Simulation summary

At the r2SCAN meta-GGA level, Sc3HfO in Cm shows an average Hf nearest-neighbor distance of 2.666 Å.